DFT results

rev-vdW-DF2 gives CF3 adsorbed on Co(0001) a closest C(ads)–Co(surf) contact of 1.95 angstrom and a largest F-C bond length inside the adsorbate of 1.39 angstrom. rev-vdW-DF2 predicts that Co(EtCp)2 adsorbed on Al/Co-terminated CoAl(110) precovered with 1.9 CH3CH(CH2)CH3 per nm² (lateral cell area: 1.6 nm²) (remark: the program warned about an electronic state) has a closest C(ads)–Co(surf) contact of 2.09 angstrom, a closest C(ads)–Al(surf) contact of 2.38 angstrom, a closest H(ads)–Co(surf) contact of 1.69 angstrom, a longest intra-adsorbate C-C bond length of 1.53 angstrom, a largest Co-C bond length inside the adsorbate of 2.31 angstrom and a length of the C–H bond in the adsorbed state of 1.19 angstrom. rev-vdW-DF2 gives CHNH adsorbed on Co/Si-terminated CoSi(100) a closest C(ads)–Co(surf) contact of 1.85 angstrom, a closest N(ads)–Si(surf) contact of 1.84 angstrom, a length of the C–H bond in the adsorbed state of 1.10 angstrom, a length of the C–N bond in the adsorbed state of 1.32 angstrom and a length of the N–H bond in the adsorbed state of 1.02 angstrom.